Computed values

We ran LAK on LaAg<sub>2</sub> (Imma) (r2SCAN structure, axes a < b < c) and found that its average carrier speed at the Fermi level is 4.46 ×10⁵ m/s.